Simulation summary

Crystal, System, Method, Remark, Activation barrier relative to the adsorbed reactants [eV], Transition-state energy relative to the separated reactants [eV], ΔE‡_rev [eV]
α-cristobalite SiO2(101) with 4.9 single silanols per nm², "etch step (*O)3SiF + H2O(g) → (*O)2SiF(OH) + *OH (H2O breaking the Si-O back bond; biaxially strained by -2%), 1.57 nm² cell", HSE06-D3(BJ)//r2SCAN+rVV10 with a CCSD(T) cluster correction, r2SCAN+rVV10 missed its lab check on barriers; a higher saddle may lie on the way, 2.01, 1.36, 1.26